Calculated properties

crystal & case & method & remark & pair potential V(r) at r = 0.3 Å [eV] & pair potential V(r) at r = 0.35 Å [eV] & pair potential V(r) at r = 0.4 Å [eV] & pair potential V(r) at r = 0.45 Å [eV] & pair potential V(r) at r = 0.5 Å [eV] & pair potential V(r) at r = 0.6 Å [eV] \\
\hline
system of two uncharged Br atoms in free space & lowest electronic state found, relative to the separate atoms & scalar-relativistic ωB97M-V & not checked against measurements & 7901.6 & 5323.0 & 3715.8 & 2647.4 & 1950.0 & 1099.3 \\